- Sr3Y2Pt4 (C2/m): PET-OMAD-S (machine-learned potential) arithmetic mean of the Voigt and Reuss shear moduli 21.87 GPa, Hill Young's modulus E_H 57.68 GPa, highest Γ-point phonon frequency of the simulation cell 177.6 cm-1, Poisson's ratio (Hill) 0.319, longitudinal sound speed in the polycrystalline material 3.104 km/s, transverse elastic wave velocity in the polycrystal 1.601 km/s
- AsCu2P2SbSn2 (C2, #5): PET-OMat-S (machine-learned potential) arithmetic mean of the Voigt and Reuss shear moduli 16.23 GPa, Hill Young's modulus E_H 44.78 GPa, highest Γ-point phonon frequency of the simulation cell 310.1 cm-1, mixing energy relative to Cu2Sn2P3Sb and Cu2Sn2As3Sb in the C2 structure -2.438 meV atom⁻¹, Poisson's ratio (Hill) 0.380, longitudinal sound speed in the polycrystalline material 3.959 km/s
- Al4CuNiPt2 (Pmmm, #47): MACE-MPA-0 (machine-learned potential) (remark: doubtful: it relaxed to a cell whose proportions differ from the given one's by over 8%) arithmetic mean of the Voigt and Reuss shear moduli 49.12 GPa, Hill Young's modulus E_H 134.6 GPa, highest Γ-point phonon frequency of the simulation cell 353.4 cm-1, mixing energy relative to Pt3NiAl4 and Cu3NiAl4 in the P4/mmm structure -10.08 meV atom⁻¹, Poisson's ratio (Hill) 0.370, longitudinal sound speed in the polycrystalline material 5.017 km/s
- Ag2CdGeSe2Te2 (Fmm2, #42): MACE-MPA-0+D3(BJ) (machine-learned potential) arithmetic mean of the Voigt and Reuss shear moduli 5.23 GPa, Hill Young's modulus E_H 15.09 GPa, Poisson's ratio (Hill) 0.443, longitudinal sound speed in the polycrystalline material 2.951 km/s, transverse elastic wave velocity in the polycrystal 0.944 km/s, θ_D^el 104.4 K
- Co4CuPt2 (R-3m, #166): EAM (force field) arithmetic mean of the Voigt and Reuss shear moduli 54.59 GPa, Hill Young's modulus E_H 148.0 GPa, elastic constant C11 267.9 GPa, elastic constant C12 139.7 GPa, elastic constant C13 113.5 GPa, elastic constant C33 266.6 GPa
- CsN4RbV2 (F-43m, #216): MACE-MPA-0 (machine-learned potential) arithmetic mean of the Voigt and Reuss shear moduli 26.66 GPa, Hill Young's modulus E_H 73.87 GPa, highest Γ-point phonon frequency of the simulation cell 948.0 cm-1, Poisson's ratio (Hill) 0.385, longitudinal sound speed in the polycrystalline material 5.768 km/s, transverse elastic wave velocity in the polycrystal 2.491 km/s
- Ge2SeSn2Te3 (Cm, #8): PET-MAD-S 1.6 (machine-learned potential) arithmetic mean of the Voigt and Reuss shear moduli 16.87 GPa, Hill Young's modulus E_H 41.53 GPa, Poisson's ratio (Hill) 0.231
- CdHg2Se3TeZn (Cm, #8): GGA-PBEsol arithmetic mean of the Voigt and Reuss shear moduli 16.20 GPa, Hill Young's modulus E_H 43.93 GPa, highest Γ-point phonon frequency of the simulation cell 195.1 cm-1, mixing energy relative to CdHg3Se3Te and CdZn3Se3Te in the R3m structure 4.307 meV atom⁻¹, Poisson's ratio (Hill) 0.356, longitudinal sound speed in the polycrystalline material 3.243 km/s